First-principles data

monoclinic Lu2WO6(001) grown on cubic Si(110) | r2SCAN+rVV10 | interfacial work of separation: 2.08 J/m^2 | minimum atom–atom distance between film and substrate: 1.69 Å | interface dipole (ID): -1.47 eV
orthorhombic Ba3P4(010) grown on cubic BaO(100) | r2SCAN+rVV10 with HSE06 band edges | ΔE_v (film relative to the substrate): 1.35 eV | ΔE_c (film relative to the substrate): -0.809 eV
tetragonal CsAuCl3(112) grown on cubic BaSnO3(110) | r2SCAN+rVV10 with HSE06 band edges | ΔE_v (film relative to the substrate): 1.08 eV | ΔE_c (film relative to the substrate): -0.667 eV
P63/mmc MoS2(0001) on Pa-3 SrN2O6(111) | r2SCAN+rVV10 | interfacial work of separation: 0.201 J/m^2 | minimum atom–atom distance between film and substrate: 3.08 Å | interface dipole (ID): 0.00522 eV
cubic TaN(100) grown on tetragonal RbAlF4(001) | r2SCAN+rVV10 (remark: this method failed a lab check: work of separation) | interfacial work of separation: 0.230 J/m^2
InGeSe [R-3m] | derived from HSE06 and from an estimate of the branch point (r2SCAN+rVV10) | E_BP − E_CBM (shifted): -0.65 eV
F-43m AlP(110) on P42/mnm NiF2(110), fit 2 | r2SCAN+rVV10 | interfacial work of separation: 1.62 J/m^2 | minimum atom–atom distance between film and substrate: 1.72 Å | interface dipole (ID): -0.558 eV
Fm-3m Mg2Si(110) on Immm Rb2PtS2(011), fit 2 | r2SCAN+rVV10 | interfacial work of separation: 0.395 J/m^2 | minimum atom–atom distance between film and substrate: 2.63 Å | interface dipole (ID): 2.55 eV